| formula | symmetry | system | theory | remark | electron affinity (EA) [eV] |
|---|---|---|---|---|---|
| ZrTeS4 | P2/m, #10 | 2D sheet, thickness of 4 layers | rVV10 | - | 5.09 |
| AlRbPH | P6_3mc, #186 | (11-20) surface plane, 4.0 Å thick film | PBEsol | - | 1.52 |
| Lu2MoO6 | I-42m | (101) surface, 3.9 Å film | r2SCAN | - | 3.15 |
| CsPbTlBr6 | P312 | (11-20) surface, 3.8 Å film | PBEsol+D3(BJ) | - | 4.41 |
| Ge3Se2Te | P21/m | (010) surface, 4.0 Å film | PBEsol | - | 3.82 |
| Sn2MgAs2 | R-3m, #166 | (11-20) surface plane, 6.1 Å thick film | HSE06 | doubtful: this k-mesh is coarse for a metal | 3.67 |
| CaZnP | C2/m | (001) surface, 6.3 Å film | HSE06 | - | 1.80 |
| In5As2Sb3 | Cm | (010) surface, 4.5 Å film | r2SCAN | - | 3.65 |